formula & space group & functional & result \\
\hline
Na2Tl2OsO6 & C2/m & r2SCAN shifted to the HSE06 gap with spin–orbit coupling & refractive index n$_{c}$ at 589 nm 0.92; b-axis refractive index at 589 nm 2.99; index of refraction for 589 nm light polarized perpendicular to the bc-plane 2.76 \\
CsTa2(P3O10)(PO4)2 & P-1, triclinic & r2SCAN shifted to the HSE06 gap & 589 nm refractive index along an indicatrix axis inclined at 40° to b 1.68; refractive index at 589 nm at 37° to the c axis 1.69; refractive index at 589 nm for light polarized at 38° to a 1.70 \\
Tl$_{2}$Pt(CN)$_{4}$ & P2$_{1}$/c & r2SCAN shifted to the HSE06 gap & index of refraction for 589 nm light polarized perpendicular to the bc-plane 2.07; refractive index n$_{c}$ at 589 nm 2.11; b-axis refractive index at 589 nm 2.18 \\
CsNaZnTe2 & C2/c & r2SCAN+rVV10 shifted to the HSE06 gap & index of refraction for 589 nm light polarized perpendicular to the bc-plane 2.40; b-axis refractive index at 589 nm 2.43; refractive index n$_{c}$ at 589 nm 2.51 \\